Simulation summary

Formula, Space group, System, Functional, Remark, Result
SiGeO4, P2221, 4 + 4 superlattice, DFT-HSE06, -, hole mass (harmonic mean over directions) 4.223 m_e
AgScS2, I-42d, -, DFT-r2SCAN, doubtful, hole mass (harmonic mean over directions) 1.398 m_e
BiSeI, P63mc, -, optPBE-vdW, -, hole mass (harmonic mean over directions) 1.247 m_e; shear modulus (Hill average) 9.50 GPa; Young's modulus (Hill average) 24.31 GPa; elastic constant C11 46.30 GPa; elastic constant C12 17.50 GPa; elastic constant C13 8.61 GPa
CuAgO3, C2, 1:1 superlattice, DFT-r2SCAN, doubtful, hole mass (harmonic mean over directions) 3.011 m_e
MgGeAs2, I-42d, -, DFT-r2SCAN, -, hole mass (harmonic mean over directions) 0.196 m_e
Cs2LaScCd2S6, C2/m, 1:1 superlattice, TPSS, -, hole mass (harmonic mean over directions) 1.282 m_e; median energy of the optical transitions 5.674 eV
ordered CaCd0.5Zn0.5SeS, Pm, 2:2 superlattice, DFT-r2SCAN, doubtful, hole mass (harmonic mean over directions) 1.864 m_e
MgCdZn2Se4, Pmm2, -, vdW-DF-C09, -, hole mass (harmonic mean over directions) 0.310 m_e
ordered TlAgSe0.5S0.5, P4mm, 1:1 superlattice, DFT-r2SCAN, -, hole mass (harmonic mean over directions) 0.639 m_e; median energy of the optical transitions 3.291 eV
ordered Cs0.75Rb0.25SnSb, Cm, -, DFT-r2SCAN, -, hole mass (harmonic mean over directions) 0.264 m_e
PbSnSe2, R3m, -, DFT-PBEsol, doubtful: the gap is so narrow that the bands may be inverted, hole mass (harmonic mean over directions) 0.213 m_e
Na2SrS2, P-3m1, -, DFT-PBEsol, -, hole mass (harmonic mean over directions) 1.609 m_e; highest zone-centre vibration of the computed cell 229.5 cm⁻¹
ordered Sc0.5In0.5N, Pmn2_1, 2:2 superlattice, DFT-PBEsol, -, hole mass (harmonic mean over directions) 1.094 m_e; shear modulus (Hill average) 45.81 GPa; Young's modulus (Hill average) 124.0 GPa; Poisson's ratio (Hill average) 0.353; longitudinal speed of sound in a polycrystal 6.202 km/s; transverse speed of sound in a polycrystal 2.952 km/s
LiNbRuPb, F-43m, -, DFT-PBEsol, -, hole mass (harmonic mean over directions) 0.616 m_e
MgYCuAsP, P3m1, 1:1 superlattice, MS-B86bl, -, hole mass (harmonic mean over directions) 0.294 m_e
Rh2BiSbS2, P2_1, 4:4 superlattice, DFT-r2SCAN, doubtful, hole mass (harmonic mean over directions) 0.419 m_e